First-principles data

monoclinic CuClI (C2/m, no. 12), two-dimensional (2D) nanosheet, 2 layers / r2SCAN+rVV10 (remark: doubtful) / electron work function: 5.86 eV
tetragonal Zn5AgPt4 (P4/mmm, no. 123), (1 1 0)-oriented surface, 8.0 Å film / r2SCAN+SOC / electron work function: 4.68 eV
tetragonal Ag8Y (I4/mmm, no. 139), (1 1 0)-oriented surface, 12.4 Å film / SCAN+rVV10 / electron work function: 4.20 eV
tetragonal AuNb8 (I4/mmm, no. 139), (1 1 0)-oriented surface, 20.5 Å film / PBEsol / electron work function: 4.65 eV
orthorhombic PtGe2 (Pnnm, no. 58), (1 1 0)-oriented surface, 12.7 Å film / PBEsol / electron work function: 4.34 eV
tetragonal Mo2Ta3 (I4/mmm, no. 139), (1 1 0)-oriented surface, 9.1 Å film / r2SCAN / electron work function: 4.70 eV
monoclinic Zr8N3O2 (C2/m, no. 12), (1 1 0)-oriented surface, 11.0 Å film / PBEsol / electron work function: 3.09 eV
tetragonal Au4Sc (I4/m, no. 87), (0 0 1)-oriented surface, 6.0 Å film / r2SCAN+SOC / electron work function: 4.29 eV
Pt3Nb, (100)-oriented film, about 9 Å thick, with Ni for the outermost Pt / WC / electron work function: 4.09 eV
ReWSe2S2, two-dimensional (2D) nanosheet / LDA (remark: doubtful) / electron work function: 4.41 eV
Hf2ZrTiTe8, sheet / r2SCAN / electron work function: 4.90 eV
CuAg8, (100)-oriented film, about 9 Å thick ({731} on the underlying cubic axes), with Au for the outermost Ag / HSE06 / electron work function: 4.42 eV
Ba3Ca (P4/mmm), (110) surface, 13.5 Å film / r2SCAN+SOC / electron work function: 2.43 eV
tetragonal Co2ZrY (P4/mmm, no. 123), (1 1 0)-oriented surface, 9.0 Å film / HSE12s / electron work function: 3.60 eV
Mg3La4Sc (P4/mmm), (110) surface, 8.2 Å film / HSE06 (remark: doubtful: the cells may differ in a second way, such as a distortion that only some of them made, so their differences needn't come from the stated change) / electron work function: 3.11 eV
tetragonal PdNb (P4/mmm, no. 123), (1 0 1)-oriented surface, 13.8 Å film / r2SCAN / electron work function: 4.64 eV
monoclinic CoRh (P2/m, no. 10), (0 0 1)-oriented surface, 12.6 Å film / r2SCAN (remark: doubtful) / electron work function: 5.00 eV
tetragonal CuIrRu (P4/nmm, no. 129), (1 1 0)-oriented surface, 7.6 Å film / PBEsol / electron work function: 5.16 eV
tetragonal CuBaSe2 (P4/nmm, no. 129), (1 0 0)-oriented surface, 9.1 Å film / PBEsol / electron work function: 4.61 eV
tetragonal Ti3ZrN4 (I4/mmm, no. 139), (1 0 0)-oriented surface, 6.5 Å film / r2SCAN+rVV10 / electron work function: 2.59 eV
tetragonal Ir2Ti2Mg (P4/mbm, no. 127), (1 0 0)-oriented surface, 11.1 Å film / PBEsol / electron work function: 3.99 eV
orthorhombic Au3Lu (Pmmn, no. 59), (1 0 0)-oriented surface, 4.9 Å film / HSE06 / electron work function: 4.26 eV
cubic ZnRu2V (Fm-3m, no. 225), (1 1 0)-oriented surface, 4.2 Å film / r2SCAN / electron work function: 4.77 eV
tetragonal CuHf4P (P4/mcc, no. 124), (1 0 1)-oriented surface, 4.0 Å film / BEEF-vdW / electron work function: 3.85 eV
tetragonal Pd2Ti (I4/mmm, no. 139), (0 0 1)-oriented surface, 4.3 Å film / r2SCAN+SOC / electron work function: 4.75 eV
hexagonal Bi2In6Co (P-62m, no. 189), (10-10)-oriented surface, 6.9 Å film / LDA / electron work function: 4.48 eV
PdAu2Al6 (Immm), (001) surface, 12.6 Å film / HSE06 / electron work function: 4.50 eV
monoclinic Ti2Se3 (P21/m, no. 11), (0 1 0)-oriented surface, 7.0 Å film / PBEsol / electron work function: 4.92 eV
orthorhombic Zr5C4N (Immm, no. 71), (0 1 0)-oriented surface, 7.0 Å film / r2SCAN+SOC (remark: doubtful) / electron work function: 3.31 eV
cubic Al2Mo3C (P4132, no. 213), (0 0 1)-oriented surface, 3.4 Å film / HSE06 / electron work function: 4.13 eV
tetragonal Mo8Ta (I4/mmm, no. 139), (1 1 0)-oriented surface, 6.7 Å film / r2SCAN+SOC / electron work function: 4.72 eV
SrPdNiZn (R3m), (11-20) surface, 8.5 Å film / HSE06 / electron work function: 3.30 eV